Q: What does r²SCAN give for Ga₃PdY₃ (No. 12)?
A: The mean Y Bader volume is 17.2 Å^3, the mean Pd Bader volume is 25.0 Å^3 and the mean Ga Bader volume is 26.2 Å^3.

Task: estimate the r²SCAN+rVV10 result for AsAuSe₄ (No. 2).
Answer: electron effective mass mn* (density of states) 1.1 m_0, conduction band effective density of states Nc at 300 K 3e+19 cm^-3, energy offset of the second conduction band from the first 0.12 eV, effective mass of a hole (m*h) 1.4 m_0, mdh* 3.1 m_0 and hole effective density of states (Nv) at 300 K 1.3e+20 cm^-3